First-principles data

According to DD-r2SCAN, a Si vacancy defect in alpha-quartz O<sub>2</sub>Si (spin magnetic moments of 1 and 0 μB in charge states -3 and -4, respectively, metastable in charge state -3) (remark: an unsure charge correction; such values missed their lab check) has a spectral width of the emission at T = 0 K (e⁻ capture, initial q = -3) of 0.69 eV and an emission FWHM at 0 K for hole capture in charge state -4 of 0.68 eV.
At the hybrid DFT (HSE06) level, interstitial Au in 4H-CSi (space group #186) (spin magnetic moments of 1 and 0 μB in charge states +2 and +1, respectively, metastable in charge state +1) (remark: such values missed their lab check) shows a spectral width of the emission at T = 0 K (e⁻ capture, initial q = +2) of 0.32 eV.
At the DFT (r2SCAN) level, interstitial C in monoclinic HfO2 (space group P21/c) (net spin 0 μB at charge 0 and 1 μB at charge -1, in a metastable form at charge -1) (remark: a lower electronic state was found; one charge is never the lowest (negative U); the host also self-traps holes; such values missed their lab check) shows an emission FWHM at 0 K for hole capture in charge state -1 of 0.57 eV.
At the hybrid DFT (HSE06) level, W incorporated on the Hf sublattice in ordered Hf<sub>0.5</sub>Zr<sub>0.5</sub>O<sub>2</sub> (space group #7) (total spin moment of 2 μB in the 0 charge state and 3 μB in the -1 charge state) (remark: the host also self-traps holes; such values missed their lab check) shows an emission FWHM at 0 K for hole capture in charge state -1 of 0.47 eV.
According to hybrid DFT (HSE06), a substitutional W atom in diamond cubic Si (total spin moment of 2 μB in the 0 charge state and 1 μB in the -1 charge state) (remark: such values missed their lab check) has an emission FWHM at 0 K for hole capture in charge state -1 of 0.10 eV.
At the hybrid DFT (HSE06) level, Re incorporated on the Zr sublattice in monoclinic O<sub>2</sub>Zr (total spin moment of 0 μB in the +3 charge state and 1 μB in the +2 charge state) (remark: such values missed their lab check) shows a spectral width of the emission at T = 0 K (e⁻ capture, initial q = +3) of 0.55 eV.
According to DFT (r2SCAN), Si incorporated on the N sublattice in 2H-AlN (total spin moment of 3 μB in the +2 charge state and 2 μB in the +1 charge state) (remark: the spin is unsure; such values missed their lab check) has a spectral width of the emission at T = 0 K (e⁻ capture, initial q = +2) of 0.50 eV.
According to hybrid DFT (HSE06), Au on Ga's site in wurtzite GaN (space group P63mc) (net spin 2 μB at charge 0 and 1 μB at charge -1) (remark: such values missed their lab check) has a spectral width of the emission at T = 0 K (e⁻ capture, initial q = 0) of 0.32 eV and an emission FWHM at 0 K for hole capture in charge state -1 of 0.31 eV.
According to hybrid DFT (HSE06), a Si vacancy defect in HfO<sub>4</sub>Si (space group #141) (spin magnetic moments of 1 and 2 μB in charge states -1 and -2, respectively, metastable in charge state -1) (remark: may be a broken-symmetry spin state; one charge is never the lowest (negative U); the spin is unsure; such values missed their lab check) has a spectral width of the emission at T = 0 K (e⁻ capture, initial q = -1) of 0.45 eV and an emission FWHM at 0 K for hole capture in charge state -2 of 0.46 eV.
According to hybrid DFT (HSE06), interstitial Rh in beta-N<sub>4</sub>Si<sub>3</sub> (total spin moment of 1 μB in the 0 charge state and 0 μB in the -1 charge state) (remark: such values missed their lab check) has a spectral width of the emission at T = 0 K (e⁻ capture, initial q = 0) of 0.46 eV.
At the DFT (r2SCAN) level, Ir incorporated on the In sublattice in zinc-blende InP (total spin moment of 2 μB in the 0 charge state and 3 μB in the -1 charge state) (remark: the spin is unsure; such values missed their lab check) shows an emission FWHM at 0 K for hole capture in charge state -1 of 0.11 eV.
According to DD-r2SCAN, interstitial N in beta-Ga<sub>2</sub>O<sub>3</sub> (space group #12) (spin magnetic moments of 2 and 1 μB in charge states +1 and 0, respectively, metastable in charge state +1) (remark: such values missed their lab check) has a spectral width of the emission at T = 0 K (e⁻ capture, initial q = +1) of 0.64 eV.